Simulation summary

Crystal, Symmetry, System, Theory, Result
BaFeO3, Pm-3m, -, DFT (PBE), electronic density of states near the Fermi level (within about 0.4 eV) 0.227 states/eV per atom; spin polarization near EF -19.95 %; largest atomic spin magnetic moment 2.845 μB
Cu2Ge2La, I4/mmm, "Si-for-Ge substitution (Si_Ge), doped with 10% silicon", DFT (PBE), electronic density of states near the Fermi level (within about 0.4 eV) 0.283 states/eV per atom
CHfN2Ti2, Imm2, "Fe-for-Ti substitution (Fe_Ti) (site 2 of 2), 1 of 10 replaced", DFT (PBEsol), electronic density of states near the Fermi level (within about 0.4 eV) 0.357 states/eV per atom; spin polarization near EF -1.81 %; net spin magnetization integrated over the cell 3.302 μB; largest atomic spin magnetic moment 2.759 μB
AlCTaTi, P-3m1, "Si-for-Al substitution (Si_Al), 1 of 8 replaced", r2SCAN+SOC, electronic density of states near the Fermi level (within about 0.4 eV) 0.303 states/eV per atom